Computed values

According to harmonic transition-state theory on r2SCAN+rVV10//rev-vdW-DF2, the elementary step SiF$_2$I* + * → SiFI* + F* on TaSi$_2$(10$\bar{1}$2) with Si termination (remark: the same calculation in rev-vdW-DF2 missed its lab check on barriers) has a log10 of the forward rate constant in s⁻¹ (200 °C) of 6.1, a log10 of the forward rate constant in s⁻¹ (300 °C) of 7.2, a log10 of the forward rate constant in s⁻¹ (400 °C) of 8.0 and a log10 of the backward rate constant in s⁻¹ (300 °C, per site at unit coverages) of 11.3.